Computed values

| compound | space group | case | theory | result |
|---|---|---|---|---|
| Rb2AsSiH | P21/m | - | DFT-PBEsol | volume 26.9 Å³/atom |
| CS2 | R-3c | at a pressure of 1 GPa | GW (G0W0@r²SCAN) | calculated smallest direct gap 5.475 eV |
| Mg2Hg2SSe3 | P3m1 | - | DFT-PBEsol | density 5.594 g/cm³; mean distance to the nearest neighbour 2.552 Å; lattice constant a 4.245 Å; lattice constant c 13.67 Å; mean distance from the Mg site to its 4 nearest neighbours 2.558 Å |
| TiTaFeCo | F-43m | (001) in-plane biaxial strain of -2% | DFT-r2SCAN | net moment 0.46 μB/atom |
| Sr2Ni6Sn | C2/m | +1% uniaxial strain parallel to [100] | HSE03 | density of states within about 0.2 eV of the Fermi level 0.358 states/eV per atom; energy relative to the unstrained cell 0.280 meV/atom; uniaxial stress, positive in tension 0.380 GPa |
| Hf4Mn2Fe3Co3 | C2/m | - | DFT-HSE06 | calculated band gap 0.00 eV |
| diaboleite (H4Pb2CuO4Cl2) | - | - | DFT-PBEsol | energy of formation -1.08 eV/atom |
| TaMoWReSe8 | Pmm2 | - | OFR2 | density of states within about 0.4 eV of the Fermi level 0.421 states/eV per atom |
| MgZn7O8 | Cm | -1.6% biaxial strain in the (100) plane | DFT-r2SCAN | mean electron mass 0.22 m_e |
| FeCoSi | Pnma | at a pressure of 5 GPa | DFT-PBEsol | density of states within about 0.4 eV of the Fermi level 1.153 states/eV per atom; spin polarisation near the Fermi level -14.44 %; largest spin moment on one atom 0.495 μB |
| BaFeNiP2 | F222 | - | DFT-r2SCAN | volume 18.6 Å³/atom |
| δ-TaNi3 | - | -1.5% (001) biaxial strain, out-of-plane dimension fixed | OFR2 | density of states within about 0.2 eV of the Fermi level 0.595 states/eV per atom |
| ZnN4H8Cl2 | C2/m | - | DFT-HSE06 | calculated band gap 6.28 eV |
| TaPt6Sn | P4/mmm | - | DFT-PBEsol | density of states within about 0.2 eV of the Fermi level 0.538 states/eV per atom; shear modulus (Hill average) 76.18 GPa; Young's modulus (Hill average) 207.2 GPa; elastic constant C11 355.1 GPa; elastic constant C12 201.7 GPa; elastic constant C13 192.9 GPa |
| CsTlNaYCl6 | F-43m | - | optB88-vdW | volume 30.0 Å³/atom |
| C6H14N8NiO2 | P21/c | - | SCAN | mean electron mass 1.61 m_e |